Computed values

r2SCAN meta-GGA predicts that barium strontium hafnium oxide (BaSrHf₂O₆) in Imm2, #44 (external pressure of 20 GPa) has an average electron effective mass of 0.60 m₀.
GGA-PBE predicts that Cd₂ZnSeTe₂ in P3m1, #156 (under biaxial strain of +1.5% in the (0001) plane, other dimensions fixed) has an average electron effective mass of 0.05 m₀.
rev-vdW-DF2 gives ordered W₀.₅Mo₀.₅O₃ in P2₁/m, #11 (under biaxial strain of +2.25% in the (001) plane, other dimensions fixed) an average electron effective mass of 0.72 m₀.
DFT-LDA gives SnMoO5 in P21/m (-0.8% biaxial strain in the (001) plane) (remark: doubtful: the k-points may have missed a band edge, or a crossing of bands) an average electron effective mass of 2.62 m₀.
MS2 gives ordered Sn₀.₂₅Ge₀.₇₅Te in Cm, #8 ((001) in-plane biaxial strain of -0.5%) an average electron effective mass of 0.27 m₀.
GGA-PBEsol predicts that Mg₂GeSiO₆ in R3, #146 has an average electron effective mass of 0.40 m₀.
GFN1-xTB (tight binding) predicts that ordered Ge₀.₂₅Si₀.₇₅ in P3m1, #156 (external pressure of 1 GPa) has an average electron effective mass of 0.30 m₀.
GGA-PBEsol gives a sheet of InGaSSe an average electron effective mass of 0.21 m₀.
GGA-PBE predicts that barium scandium niobium oxide (Ba₂ScNbO₆) in Pmm2, #25 (under biaxial strain of +2.4% in the (010) plane, other dimensions fixed) (remark: doubtful) has an average electron effective mass of 1.19 m₀.
GGA-PBE gives GaAl₃PAs₃ in Cm, #8 (uniaxial [010] strain of +1.6%, laterally clamped) an average electron effective mass of 0.11 m₀.
GGA-PBEsol predicts that Zn₃S₂Se in I4̄m2, #119 ((001) in-plane biaxial strain of -0.5%) has an average electron effective mass of 0.14 m₀.
DFT-LDA gives zinc bismuth tin oxide (ZnBi₂SnO₆) in R3, #146 an average electron effective mass of 1.05 m₀.
GGA-PBEsol predicts that ZrSi₅N₈ in I4̄, #82 has an average electron effective mass of 1.01 m₀.
GGA-PBEsol predicts that ordered ZnS₀.₅Te₀.₅ in P3m1, #156 ((112̄0) in-plane biaxial strain of -0.75%) (remark: doubtful: the gap is so narrow that the bands may be inverted) has an average electron effective mass of 0.12 m₀.
GGA-PBEsol gives tin tungsten oxide (SnWO₅) in Cm, #8 an average electron effective mass of 1.65 m₀.
DFT-LDA predicts that PAsO4 in Pnma (-1% biaxial strain in the (100) plane) has an average electron effective mass of 1.19 m₀.